Q: What does r2SCAN+rVV10 give for Cs2MgCo2Se4 [P42/nnm]?
A: The net moment is 0.00 μB/atom.

Task: estimate the r2SCAN+D4 result for As₂Te₆Cl₄ [C2].
Answer: net moment 0.00 μB/atom

Q: What does r2SCAN+rVV10 give for I₄O₁₀ [P-1]?
A: The net moment is 0.00 μB/atom.

Task: estimate the r2SCAN+rVV10 result for TlMgBr₃ [R-3].
Answer: net moment 0.00 μB/atom

Task: estimate the DFT (r2SCAN) result for NbFe₂P₂ [I4/mmm].
Answer: net moment 0.00 μB/atom

Task: estimate the DFT (r2SCAN) result for Ra₂NiIrO₆ [Fm-3m].
Answer: net moment 0.00 μB/atom

Q: What does r2SCAN+U give for LiMn2AsO6 [R3]?
A: The net moment is 0.00 μB/atom.

Q: What does DFT-PBE give for NbNi4Ga3 [Im-3m]?
A: The net moment is 0.00 μB/atom.

Task: estimate the hybrid DFT (HSE06) result for Lu₄B₂O₉ [P2₁/m].
Answer: net moment 0.00 μB/atom

Task: estimate the DFT-PBE result for La₂O₂Te [P-3m1].
Answer: net moment 0.00 μB/atom

Task: estimate the DFT (r2SCAN) result for Ba2Zr3O8 [C2/m].
Answer: net moment 0.00 μB/atom

Task: estimate the DFT (r2SCAN) result for Na₂Au₃Zn₁₄ [R-3m].
Answer: net moment 0.00 μB/atom

Task: estimate the r2SCAN+U result for KMnVO4 [R-3].
Answer: net moment 0.00 μB/atom

Q: What does DFT (r2SCAN) give for Li₂Sr₃FeN₃ [Pmmm]?
A: The net moment is 0.00 μB/atom.

Task: estimate the DFT (r2SCAN) result for KSn₂Cl₅ [I4/mcm].
Answer: net moment 0.00 μB/atom

Q: What does DFT-PBE give for Mg₅Ti₃Ni₂ [P4/mmm]?
A: The net moment is 0.00 μB/atom.

Task: estimate the r2SCAN+U result for Bi₂ZnTiO₆ [I4mm].
Answer: net moment 0.00 μB/atom

Q: What does r2SCAN0 give for CsPO₂F₂ [Pnma]?
A: The net moment is 0.00 μB/atom.

Task: estimate the DFT (r2SCAN) result for Y₂H₃ [F-43m].
Answer: net moment 0.13 μB/atom

Task: estimate the DFT (r2SCAN) result for KGdCu₂As₂ [P-3m1].
Answer: net moment 1.17 μB/atom

Q: What does DFT (r2SCAN) give for LiFeGe [Pmmn]?
A: The net moment is 0.88 μB/atom.

Task: estimate the HSEsol result for CsTlCd₂Br₆ [Fm-3m].
Answer: net moment 0.00 μB/atom

Task: estimate the DFT (r2SCAN) result for Gd₃SnB [Pm-3m].
Answer: net moment 0.00 μB/atom

Task: estimate the DFT (r2SCAN) result for Sr₇Hg₃S₁₀ [Pm].
Answer: net moment 0.00 μB/atom